Computed values

Q: What does MACE-MPA-0 (machine-learned potential) give for the tetragonal Sc$_{4}$ZrRu$_{5}$(110) surface (space group P4/mmm, no. 123) (4.5 Å film)?
A: The surface energy γ is 1.73 J/m^2.

Task: estimate the PBEsol result for the rhombohedral MgLa$_{2}$HfO$_{6}$(11$\bar{2}$0) surface (space group R$\bar{3}$, no. 148) (5.7 Å film) (remark: doubtful: the reference from which the result counts may be unsound).
Answer: surface energy γ 1.06 J/m^2

Task: estimate the optB88-vdW result for the monoclinic Au$_{4}$Sn$_{2}$Bi$_{3}$(110) surface (space group C2/m, no. 12) (7.9 Å film) (remark: doubtful: it includes the strain energy of another functional's geometry).
Answer: surface energy γ 0.50 J/m^2

Task: estimate the SevenNet-l3i5 (machine-learned potential) result for the (010) surface of LaVOSe2 (space group C2/m) (7.8 Å film).
Answer: surface energy γ 0.56 J/m^2

Q: What does WC give for the tetragonal TaNi$_{2}$Al$_{3}$(110) surface (space group P4/mmm, no. 123) (8.1 Å film) (remark: doubtful: it includes the strain energy of another functional's geometry)?
A: The surface energy γ is 2.13 J/m^2.

Task: estimate the r2SCAN+rVV10 result for the orthorhombic Pd$_{2}$Al(001) surface (space group Pnma, no. 62) (11.7 Å film).
Answer: surface energy γ 2.08 J/m^2

Task: estimate the PET-OMat-S (machine-learned potential) result for the L12 Pt$_{3}$Ag(311) surface (3.6 Å film).
Answer: surface energy γ 1.48 J/m^2

Task: estimate the PBEsol result for the (10-11) surface of ScTi3In3 (space group P63/m) (7.8 Å film).
Answer: surface energy γ 1.51 J/m^2

Q: What does LDA give for the hexagonal NaGeP(11$\bar{2}$0) surface (space group P6$_{3}$mc, no. 186) (5.4 Å film) (remark: doubtful: it includes the strain energy of another functional's geometry)?
A: The surface energy γ is 0.65 J/m^2.

Task: estimate the LDA result for the monoclinic Cd$_{2}$ZnS$_{2}$Te(010) surface (space group Cm, no. 8) (8.3 Å film) (remark: doubtful: it includes the strain energy of another functional's geometry).
Answer: surface energy γ 0.39 J/m^2

Q: What does r2SCAN give for the (100) surface of CaNiAgGe (space group P4/nmm) (9.8 Å film)?
A: The surface energy γ is 0.81 J/m^2.

Task: estimate the PBEsol result for the tetragonal Pr$_{2}$O$_{2}$Te(101) surface (space group I4/mmm, no. 139) (7.6 Å film).
Answer: surface energy γ 0.84 J/m^2

Q: What does HSE12 give for the (100) surface of CaAu4Cd2 (space group I4/mmm) (7.1 Å film) (remark: doubtful: it includes the strain energy of another functional's geometry)?
A: The surface energy γ is 0.96 J/m^2.

Task: estimate the r2SCAN result for the tetragonal CaZn$_{3}$Ga(100) surface (space group I4mm, no. 107) (6.3 Å film).
Answer: surface energy γ 1.05 J/m^2

Task: estimate the EAM (force field) result for the tetragonal Co$_{2}$NiCu$_{2}$(110) surface (space group I4mm, no. 107) (3.5 Å film).
Answer: surface energy γ 1.86 J/m^2

Task: estimate the r2SCAN result for the (001) surface of NbRh (space group Pmma) (9.6 Å film) (remark: doubtful).
Answer: surface energy γ 2.28 J/m^2

Task: estimate the PBEsol result for the rhombohedral SrPtAl$_{2}$(11$\bar{2}$0) surface (space group R$\bar{3}$m, no. 166) (4.3 Å film).
Answer: surface energy γ 1.09 J/m^2

Task: estimate the HSE12 result for the orthorhombic LaY$_{3}$In$_{2}$(110) surface (space group Pmc2$_{1}$, no. 26) (4.7 Å film) (remark: doubtful: it includes the strain energy of another functional's geometry).
Answer: surface energy γ 1.12 J/m^2

Task: estimate the LDA result for the triclinic Cd$_{2}$CuP$_{2}$O$_{8}$(001) surface (space group P$\bar{1}$, no. 2) (13.0 Å film) (remark: doubtful: it includes the strain energy of another functional's geometry).
Answer: surface energy γ 0.50 J/m^2

Q: What does HSE06 give for the orthorhombic Ga$_{5}$NPAs$_{3}$(100) surface (space group Imm2, no. 44) (7.6 Å film)?
A: The surface energy γ is 0.61 J/m^2.

Q: What does AM05 give for the hexagonal V$_{2}$ZnN(10$\bar{1}$0) surface (space group P6$_{3}$/mmc, no. 194) (7.4 Å film) (remark: doubtful: it includes the strain energy of another functional's geometry)?
A: The surface energy γ is 2.95 J/m^2.

Q: What does rMS-RPBEl give for the monoclinic Ga$_{2}$Al$_{3}$AsSb$_{4}$(010) surface (space group Cm, no. 8) (4.3 Å film) (remark: doubtful: it includes the strain energy of another functional's geometry)?
A: The surface energy γ is 0.42 J/m^2.

Task: estimate the rMS-RPBEl result for the cubic TaNbWMo(110) surface (space group F$\bar{4}$3m, no. 216) (4.5 Å film) (remark: doubtful: it includes the strain energy of another functional's geometry).
Answer: surface energy γ 2.87 J/m^2

Q: What does optPBE-vdW give for the (10-10) surface of Zr6CuTe2 (space group P-62m) (19.7 Å film) (remark: doubtful: it includes the strain energy of another functional's geometry)?
A: The surface energy γ is 1.33 J/m^2.

Task: estimate the LDA result for the tetragonal Ta$_{4}$NbW(110) surface (space group P4/mmm, no. 123) (4.6 Å film) (remark: doubtful: it includes the strain energy of another functional's geometry).
Answer: surface energy γ 2.76 J/m^2

Q: What does HSE06 give for the (001) surface of ZrPdIn2 (space group Cmcm) (13.9 Å film) (remark: doubtful: it includes the strain energy of another functional's geometry)?
A: The surface energy γ is 1.51 J/m^2.

Q: What does SevenNet-0 (machine-learned potential) give for the rhombohedral VMo$_{6}$(10$\bar{1}$1) surface (space group R$\bar{3}$m, no. 166) (7.5 Å film)?
A: The surface energy γ is 3.03 J/m^2.

Task: estimate the WC result for the (10-10) surface of CaAg2In (space group P63/mmc) (12.3 Å film) (remark: doubtful: it includes the strain energy of another functional's geometry).
Answer: surface energy γ 1.15 J/m^2

Task: estimate the r2SCAN+D3(BJ)-ATM result for the (11-20) surface of Ca5Mg (space group P-6m2) (7.6 Å film).
Answer: surface energy γ 0.56 J/m^2

Task: estimate the r2SCAN+rVV10 result for the (11-20) surface of CaZnGe (space group P63/mmc) (4.2 Å film).
Answer: surface energy γ 1.19 J/m^2

Q: What does r2SCAN give for the (010) surface of Hf2NbVN4 (space group Cm) (7.8 Å film)?
A: The surface energy γ is 2.70 J/m^2.

Task: estimate the HSE06 result for the orthorhombic NbReS$_{2}$Te$_{2}$(110) surface (space group Imm2, no. 44) (15.3 Å film) (remark: doubtful: it includes the strain energy of another functional's geometry).
Answer: surface energy γ 0.38 J/m^2